At the r2SCAN+SOC level, a phosphorus-for-carbon substitution (P(C)) (site 4 of 4) in Ta5V2C7 in R-3m, rhombohedral (dopant: P, 4.76%) shows a density of states within about 0.4 eV of the Fermi energy of 0.368 states/eV per atom.

According to GGA-PBEsol, CrNi5 in P4/mmm, tetragonal has an atomic volume of 10 Å³/atom.

At the MACE-MPA-0 (machine-learned potential) level, the (110) ordered Cd0.5Zn0.5S surface in Pmn21, orthorhombic (film thickness 6.8 Å) shows a surface formation energy of 0.3 J/m2.

At the LDA level, Cs2CdGeS4 in I-4, tetragonal shows a theoretical band gap Eg of 2.0 eV.

At the HSEsol level, the (010) Ba3Mg2As4 surface in C2/m, monoclinic (film thickness 4.5 Å) shows an ionization potential (IP) of 2.9 eV.

At the HSE level, La2Ir2ZnPd in C2/m, monoclinic shows a bulk elastic modulus of 128 GPa.

According to r²SCAN, Al2V2O7 in C2/c has an atomic volume of 11 Å³/atom.

According to PET-OMat-S (machine-learned potential), Mn2SnF6 in P-31m, trigonal has a wavenumber of the lowest-lying optical phonon at the Brillouin zone centre (negative if imaginary) of 82.40 cm-1.

At the HLE17 level, Cu3PSe4 in Pmn21 shows a theoretical energy gap between occupied and unoccupied states of 0.518 eV.

At the HSE level, the (010) surface of TiVO4 in P21/m (9.2 Å film) shows a surface formation energy of 0.6 J/m2.

According to TPSS, the (101) surface of Ra2TeH2 in I4/mmm (12.7 Å film) (remark: doubtful: it includes the strain energy of another functional's geometry) has a surface formation energy of 0.4 J/m2.

At the rMS-RPBEl level, the neutral strontium self-interstitial (Sr(i)) in Sr3Ga3Al2 in P21/m, monoclinic (supercell size: 32 atoms, reference: pure elements) (remark: doubtful: it includes the strain energy of another functional's geometry) shows a defect formation enthalpy ΔHf of 3.1 eV.